Calculated properties

1. monoclinic hafnium dioxide, Si-Sn pair (Si_Hf–Sn_Hf), charge -2, C1 symmetry, atom: the defect's Si, with 4 O as neighbours: r2SCAN (remark: the structure may be metastable in r2SCAN) largest principal self-force constant with all other atoms frozen 39.7 eV/Å², on-site force constant along the intermediate principal axis (all other atoms fixed) 36.6 eV/Å², smallest eigenvalue of the on-site force-constant matrix with all other atoms held fixed 31.8 eV/Å²
2. the reaction CH3NH2* → CH2NH2* + H* on N-terminated ε-TaN(10-11): r2SCAN+rVV10//rev-vdW-DF2 (remark: not checked against measurements) ΔE_rxn (species adsorbed separately) -0.79 eV
3. bare bixbyite Y2O3(111), reaction Y(tfac)* + Htfac(g) → Y(tfac)2* + H* (on O) (tfac = trifluoroacetylacetonate) at a top Y atom (originally bonded to 5 O), 1.94 nm² cell: rev-vdW-DF2//r2SCAN+rVV10 (remark: not checked against measurements; a state may be metastable) ligand uptake energy (negative = exothermic) -1.83 eV
4. non-crystalline In–Ga–Zn oxide with [In]:[Ga]:[Zn] = 1:1:4, O atom (bonded to 1 In and 3 Zn; 3.88 Å from the defect) at interstitial H (charge +1; as a hydroxyl; nearest metals Ga at 2.5 Å, Zn at 2.5 Å, Zn at 2.6 Å, Zn at 2.7 Å and In at 2.8 Å): r2SCAN (remark: not checked against measurements; a learned potential made the glass; without the cell's charged background, about 0.2 eV higher per unit of positive charge; with the core hole its sign may differ) initial-state ΔBE(O 1s) vs. the O mean in the defect-free film -0.01 eV, O 1s BE shift (initial state only, same atom, defective minus pristine) 0.20 eV
5. a-InGaZnO4 model prepared by cooling at 3 K/ps, metal atom (of those within 4 Å) whose 1s level changes most at an O vacancy (charge +2): LAK ΔSCF on r2SCAN geometries (remark: not checked against measurements; a learned potential made the glass; without the cell's charged background, about 0.2 eV higher per unit of positive charge; some sites include a lasting rearrangement of the glass) lowest shift in Zn 2p core-electron binding energy (ΔCEBE) among 11 zinc sites, measured from the zinc mean in the defect-free film 0.26 eV, Zn 2p core-level binding energy shift relative to the Zn average in the defect-free film (maximum over 11 sites where the atom is Zn) 1.20 eV, mean Zn 2p core-level binding-energy shift over the 4 sites bonded to 3 O (relative to the Zn mean in the defect-free film) 1.01 eV, mean Zn 2p core-level binding-energy shift over the 7 sites bonded to 4 O (relative to the Zn mean in the defect-free film) 0.59 eV
6. surface of dried amorphous SiO2, with exposed Si atoms under strain and 1.4 free OH per square nanometre, O atom (in C5H9O2; bonded to C, and to Si of the surface) of reacted tBuCOOH (split into C5H9O2 (on Si) and H (on O)), adsorbed at a surface density of 0.69 × 10¹⁴ per cm²: HSE06 ΔSCF on r2SCAN+rVV10 geometries (remark: not checked against measurements; one small patch, and a learned potential made the glass; the surface is metastable, as it has a lower form; other products may be lower) core-level O 1s binding-energy shift (relative to O bonded to C in gaseous tBuCOOH) 1.20 eV
7. B1 magnesia, interstitial B (B_i) diffusion, path: the lowest for long-range travel, charge -1: HSE06 (remark: not checked against measurements) barrier height for migration 3.12 eV, migration volume ΔVm = ∂Em/∂P 2.5 Å³
8. one carbon atom introduced into the amorphous WSi2 structure, averaged over supercells, no ZPE correction: RPBE on rescaled r2SCAN geometries (remark: not checked against measurements; a cell of the glass isn't fully settled; for H in metallic glasses such barriers are mostly above the measured ones; a learned potential made the glass) activation energy of permeation (per atom, from diamond) 2.30 eV, diffusivity activation energy (Ea) 1.96 eV